According to RPBE//rev-vdW-DF2, the RuCl₂(CO)₃* + AlCl₃* → RuCl(CO)₃* + AlCl₄* step on the (110) surface of RuAl with mixed Al/Ru termination (remark: a much lower path may exist) has an activation barrier with respect to the separately adsorbed reactants of 1.68 eV. At the r2SCAN+rVV10//rev-vdW-DF2 level, cyclo[C(CH₂)CCCHCH(O)]* + O* → cyclo[C(CH)CCCHCH(O)]* + OH* on Ir(100) (remark: the same calculation in rev-vdW-DF2 missed its lab check) shows an activation barrier with respect to the separately adsorbed reactants of 1.18 eV.